Calculations on tetragonal TaCrO4 (#109) with DFT (PBE) yield a net magnetic moment of 0.50 μB per atom.
With DFT-LDA, we obtain for an As_Se center (next to 3 Sb) in a sheet of GeSb2Se4 (6.25% As-doped, at an in-plane biaxial strain of +2.4%) a calculated gap between filled and empty levels of 0.000 eV.
With DFT (PBE), we obtain for the trigonal NbTiBa2S6(10-10) surface (#164) (t_film = 5.8 Å) a work function of 3.37 eV.
With DFT (PBEsol), we obtain for cubic Al3BP4 (#215) a highest zone-centre vibration of the computed cell of 582.4 cm⁻¹ and an energy of mixing from AlP and BP in the F-43m structure of 158.1 meV/atom.
With PBE0, we obtain for P substituting for S in 2H-SnS2 (P-3m1) (under -1.6% of biaxial strain in the (0001) plane, 5.56% P) a calculated gap between filled and empty levels of 1.245 eV, a net spin moment of the cell of 1 μB and a largest spin moment on one atom of 0.356 μB.
With DFT (PBE), we obtain for the orthorhombic ScMgGe2(010) surface (#38) (t_film = 6.1 Å) a density of states within about 0.2 eV of the Fermi level of 0.738 states/eV per atom.
With PBE+D3(BJ), we obtain for TiSn2Se6 (P-3m1) a lattice constant a of 3.741 Å and a lattice constant c of 17.81 Å.
As measured, BaS2 (YbS2 type, C2/c) has a density of 3.84 g/cm³ (single crystal, X-ray density, X-ray diffraction). Calculations on orthorhombic BaS2 (#65) with DFT (PBE) yield a lattice constant a of 4.322 Å, a lattice constant b of 10.03 Å, a lattice constant c of 4.267 Å, a density of 3.618 g/cm³, a mean distance to the nearest neighbour of 2.505 Å and a shortest distance between two atoms of 2.147 Å.
Calculations on monoclinic ordered BeBr1.5Cl0.5 (#8) with PET-OMAD-S+D3(BJ) (machine-learned potential) yield a volume of 23.6 Å³ per atom.
With PBE+D3(BJ), we obtain for the tetragonal Sn2Cu2La(100) surface (#129) (t_film = 6.7 Å) (remark: doubtful) a density of states within about 0.2 eV of the Fermi level of 0.507 states/eV per atom.
Calculations on HfZrSe4 (P21/m) with DFT (r2SCAN) yield a calculated band gap of 0.94 eV.
With r2SCAN+D3(BJ)-ATM, we obtain for a sheet of monoclinic BiSbSeTe2 (#12) (1-layer slab) a calculated smallest direct gap of 1.300 eV.